Computed values

ordered AgGa$_{0.75}$Al$_{0.25}$S$_2$O$_8$ (C2/m) / r²SCANh / magnetic moment per atom 0.00 Bohr magnetons per atom
Ba$_3$H$_5$I (R3m) / r²SCAN+rVV10 / magnetic moment per atom 0.00 Bohr magnetons per atom
ordered MgTe$_{0.8}$Se$_{0.2}$ (P3m1) / r²SCAN+rVV10 / magnetic moment per atom 0.00 Bohr magnetons per atom
CsLuZnS$_3$ (Cmcm) / r²SCAN+rVV10 / magnetic moment per atom 0.00 Bohr magnetons per atom
eta-carbide Mo$_4$Co$_2$C / r2SCAN meta-GGA / magnetic moment per atom 0.27 Bohr magnetons per atom
afwillite (Ca$_3$Si$_2$O$_6$(OH)$_2$·2H$_2$O) / r2SCAN meta-GGA / magnetic moment per atom 0.00 Bohr magnetons per atom
ZnZr$_6$N$_4$ (P6$_3$/mmc) / r2SCAN meta-GGA (remark: the magnetic order is undecided) / magnetic moment per atom 0.07 Bohr magnetons per atom
MgZn3O4 (P-43m) / r2SCAN meta-GGA / magnetic moment per atom 0.00 Bohr magnetons per atom
YCu$_3$Te$_3$ (R$\bar{3}$) / r²SCAN+rVV10 / magnetic moment per atom 0.00 Bohr magnetons per atom
Ba$_7$Mo$_4$O$_{19}$ (C2/m) / r2SCAN meta-GGA / magnetic moment per atom 0.00 Bohr magnetons per atom
PrSiI (P-3m1) / rev-vdW-DF2 (remark: 4f moments left out) / magnetic moment per atom 0.00 Bohr magnetons per atom
Ag$_{16}$Hg$_8$CrSn$_7$Se$_8$S$_{24}$ (Cm) / r²SCAN+rVV10 (remark: the magnetic order is undecided) / magnetic moment per atom 0.03 Bohr magnetons per atom
GaAlAsP (I212121) / r2SCAN meta-GGA / magnetic moment per atom 0.00 Bohr magnetons per atom
SiS (Cmc2$_1$) / optB86b-vdW / magnetic moment per atom 0.00 Bohr magnetons per atom
MgV$_3$O$_8$ (P2$_1$/c) / r²SCAN+U (remark: the magnetic order is undecided) / magnetic moment per atom 0.08 Bohr magnetons per atom
La$_4$ThN$_5$ (I4/m) / r2SCAN meta-GGA / magnetic moment per atom 0.00 Bohr magnetons per atom
ZrNCl (R$\bar{3}$m) / r²SCAN+D4 / magnetic moment per atom 0.00 Bohr magnetons per atom
mitrofanovite Pt$_3$Te$_4$ (R$\bar{3}$m) / rev-vdW-DF2 / magnetic moment per atom 0.00 Bohr magnetons per atom
ordered Mg$_{0.25}$Cd$_{0.25}$Zn$_{0.5}$S (I$\bar{4}$) / r²SCAN+rVV10 / magnetic moment per atom 0.00 Bohr magnetons per atom
Y$_5$Tl$_3$ (P6$_3$/mcm) / r2SCAN meta-GGA / magnetic moment per atom 0.00 Bohr magnetons per atom
double perovskite Ba$_2$MgWO$_6$ / r²SCANh / magnetic moment per atom 0.00 Bohr magnetons per atom
GeAs$_4$Se$_7$ (P$\bar{3}$m1) / optB86b-vdW / magnetic moment per atom 0.00 Bohr magnetons per atom
ordered Mg$_{0.75}$Zn$_{0.25}$O (P$\bar{4}$3m) / r2SCAN meta-GGA / magnetic moment per atom 0.00 Bohr magnetons per atom
Sr2Pt4SiAs2 (I-4m2) / r2SCAN meta-GGA / magnetic moment per atom 0.00 Bohr magnetons per atom